Calculated properties

O-deficient, N-doped monoclinic ZrO2 (P21/c), 3.12% of anion sites holding N and 1.56% of O sites empty for charge neutrality, epitaxially matched to polar-phase (001) at +2% in-plane biaxial strain, oriented to minimize its own energy, Zr32O61N2 cell; DFT (LDA) (remark: not checked against measurements); relative energy (polar Pca2_1 film = 0) -77.5 meV per formula unit
Sc-doped polar orthorhombic HfO2 (Pca2₁) with Sc on 6.25% of cation sites and charge-compensating vacancies on 1.56% of O sites, +3% biaxial strain relative to the polar phase's (111) plane, lowest-energy orientation for this phase, one Hf30Sc2O63 SQS cell; DFT (r2SCAN) (remark: not checked against measurements); relative energy (polar Pca2_1 film = 0) 0.0 meV per formula unit
Sc-doped monoclinic Hf0.5Zr0.5O2 (P21/c) with Sc on 12.5% of cation sites and charge-compensating vacancies on 3.12% of O sites, +2% biaxial strain relative to the polar phase's (001) plane, lowest-energy orientation for this phase, one Hf14Zr14Sc4O62 SQS cell; DFT (PBEsol) (remark: not checked against measurements); relative energy (polar Pca2_1 film = 0) -79.9 meV per formula unit
Nd-doped polar orthorhombic ZrO2 (Pca2₁) with Nd on 6.25% of cation sites and charge-compensating vacancies on 1.56% of O sites, 0% biaxial strain relative to the polar phase's (111) plane, lowest-energy orientation for this phase, one Zr30Nd2O63 SQS cell; DFT (r2SCAN) (remark: not checked against measurements); relative energy (polar Pca2_1 film = 0) 0.0 meV per formula unit
Ba-doped polar orthorhombic HfO2 (Pca2₁) with Ba on 6.25% of cation sites and charge-compensating vacancies on 3.12% of O sites, +2% biaxial strain relative to the polar phase's (001) plane, lowest-energy orientation for this phase, one Hf30Ba2O62 SQS cell; DFT (LDA) (remark: not checked against measurements); relative energy (polar Pca2_1 film = 0) -19.4 meV per formula unit
O-deficient orthorhombic Pca2_1 Hf0.5Zr0.5O2 with uncompensated vacancies on 1.56% of the O sites, 0% biaxial strain relative to the polar phase's (001) plane, lowest-energy orientation for this phase, one Hf16Zr16O63 SQS cell; DFT (r2SCAN) (remark: not checked against measurements); relative energy (polar Pca2_1 film = 0) 0.0 meV per formula unit
tetragonal (P42/nmc) phase of HfO2 doped with Er on 6.25% of cation sites, with 1.56% of the O sites vacant for charge compensation, -2% biaxial strain relative to the polar phase's (111) plane, lowest-energy orientation for this phase, one Hf30Er2O63 SQS cell; DFT (LDA) (remark: the same calculation in r2SCAN+rVV10 missed its lab check; the tetragonal cell is distorted, and is tetragonal only on average); relative energy (polar Pca2_1 film = 0) 10.0 meV per formula unit